First-principles data

[r2SCAN+D3(BJ)] TiPt2S2Se4 (Cm): calculated band gap = 0.56 eV